In1 N4 Sc3 (Pmmm)
functional: r2SCAN
volume: 12 Å³/atom

Rb3LaCl6 (R-3)
functional: WC
computed smallest direct gap: 4.946 eV